DFT results

When the tantalum–calcium complex (Ta_Hf–Ca_Hf) in monoclinic HfO₂ [P2₁/c] (charge 0, spin 1/2, about C1 symmetry, nucleus: Hf with 7 O at 1.97 to 2.38 Å, 2.11 Å from the atom with the most spin) is calculated with PBEsol on HSE06 geometries (remark: this charge is never the stable one), the Voronoi atomic spin population ρ is -0.008 electrons.
We ran r²SCAN on HSE06 geometries on the sulfur–boron complex (S_Ge–B_Ge) in diamond-cubic Ge [Fd3̄m] (at the measured lattice, charge 0, spin 1/2, about Cs symmetry, nucleus: Ge with 4 Ge at 2.42 to 2.44 Å, 2.42 Å from the atom with the most spin) and found that its Voronoi atomic spin population ρ is 0.046 electrons.
We ran PBEsol on HSE06 geometries on the vacancy–magnesium complex (Vac_O–Mg_Ti) in rutile TiO₂ (charge -1, spin 1/2, about C1 symmetry, nucleus: Ti with 6 O at 1.92 to 2.00 Å, 3.58 Å from the atom with the most spin, mean of 2 alike) and found that its Voronoi atomic spin population ρ is 0.031 electrons.
We ran PBEsol on HSE06 geometries on the hafnium–calcium complex (Hf_Al–Ca_Al) in wurtzite AlN (charge +1, spin 1/2, about C1 symmetry, nucleus: Ca with 5 N at 2.16 to 2.76 Å, part of the defect, 2.19 Å from the atom with the most spin) and found that its Voronoi atomic spin population ρ is 0.047 electrons.
When the titanium–phosphorus complex (Ti_Si–P_Si) in 4H-SiC (4H polytype, charge 0, spin 1/2, on the quasi-cubic site of Si and the quasi-cubic site of Si, about C1 symmetry, nucleus: Si with 4 C at 1.84 to 1.91 Å, 3.02 Å from the atom with the most spin) is calculated with r²SCAN on HSE06 geometries, the Voronoi atomic spin population ρ is 0.009 electrons.
We ran r²SCAN on HSE06 geometries on the vacancy–copper complex (Vac_O–Cu_Zn) in zincite (ZnO) (charge 0, spin 1/2, about Cs symmetry, nucleus: O with 4 Zn at 1.97 to 2.01 Å, 3.12 Å from the atom with the most spin) (remark: this charge is never the stable one) and found that its Voronoi atomic spin population ρ is 0.012 electrons.
We ran r²SCAN on HSE06 geometries on an iridium substitutional on zirconium (Ir_Zr) in m-ZrO₂ (charge -2, spin 1/2, about C1 symmetry, nucleus: Zr with 7 O at 2.06 to 2.29 Å and 1 Ir at 2.83 Å, 2.83 Å from the atom with the most spin) (remark: this charge is never the stable one) and found that its Voronoi atomic spin population ρ is -0.006 electrons.
We ran r²SCAN on HSE06 geometries on the sulfur–iron complex (S_O–Fe_Ga) in monoclinic Ga₂O₃ (charge +2, spin 5/2, on the O site with 3 Ga at a mean 1.91 Å and the Ga site with 6 O at a mean 2.00 Å, about C1 symmetry, nucleus: Fe with 5 O at 1.94 to 2.10 Å and 1 S at 2.63 Å, part of the defect and with the most spin) and found that its Voronoi atomic spin population ρ is 4.125 electrons.
We ran HSE06 on the titanium–phosphorus complex (Ti_Hf–P_Si) in zircon-type HfSiO₄ (charge -3, spin 1, about C1 symmetry, nucleus: P with 3 O at 1.56 to 1.60 Å and 1 Si at 2.33 Å, part of the defect, 2.88 Å from the atom with the most spin) and found that its Voronoi atomic spin population ρ is 0.011 electrons, its net p-electron spin within the atom's projector augmented-wave sphere is 0.001 electrons and its d-orbital spin population in the atom's PAW sphere is 0.003 electrons.
When the tellurium–antimony complex (Te_Si–Sb_Si) in diamond cubic Si [Fd3̄m] (charge 0, spin 1/2, about C3v symmetry, nucleus: Si with 4 Si at 2.35 to 2.36 Å, 5.72 Å from the atom with the most spin, mean of 6 alike) is calculated with PBEsol on HSE06 geometries (remark: the cell is far too small for this state), the Voronoi atomic spin population ρ is 0.006 electrons.
We ran r²SCAN on HSE06 geometries on C on B's site next to a vacancy of N in BN [F-43m] (charge +1, spin 1/2, about C3v symmetry, nucleus: C with 3 N at 1.47 Å, part of the defect and with the most spin) and found that its Voronoi atomic spin population ρ is 0.562 electrons.
We ran r²SCAN on HSE06 geometries on the titanium–silicon complex (Ti_Si–Si_N) in β-Si₃N₄ [P6₃/m] (charge +2, spin 3/2, on the N site with 3 Si at a mean 1.74 Å, about Cs symmetry, nucleus: Si with 4 N at 1.73 to 1.75 Å, 4.14 Å from the atom with the most spin, mean of 2 alike) (remark: the ground state is unsure) and found that its Voronoi atomic spin population ρ is 0.008 electrons.
We ran r²SCAN on HSE06 geometries on the silicon–oxygen complex (Si_Ga–O_P) in 3C-GaP (charge -1, spin 1/2, about C1 symmetry, nucleus: Ga with 3 P at 2.42 to 2.57 Å and 1 Ga at 2.81 Å, with the most spin) (remark: this charge is never the stable one) and found that its Voronoi atomic spin population ρ is 0.173 electrons.
When a vacancy of P next to interstitial H in zinc-blende InP [F-43m] (charge +1, spin 1/2, about Cs symmetry, nucleus: In with 3 P at 2.56 to 2.60 Å, with the most spin) is calculated with DD-PBE0 on HSE06 geometries (remark: this charge is never the stable one), the Voronoi atomic spin population ρ is 0.381 electrons.
When Sc on La's site in hexagonal La2O3 [P-3m1] (charge +1, spin 1/2, about Cs symmetry, nucleus: Sc with 4 O at 1.99 to 2.02 Å, part of the defect, 3.15 Å from the atom with the most spin) is calculated with PBEsol on HSE06 geometries, the Voronoi atomic spin population ρ is -0.008 electrons.
When the tungsten–aluminum complex (W_Hf–Al_Hf) in ZrHfO₄ [Pc] (polar orthorhombic phase, Hf and Zr in alternate (001) planes, charge -2, spin 3/2, about C1 symmetry, nucleus: Zr with 7 O at 2.05 to 2.29 Å, 3.42 Å from the atom with the most spin) is calculated with r²SCAN on HSE06 geometries, the Voronoi atomic spin population ρ is 0.017 electrons.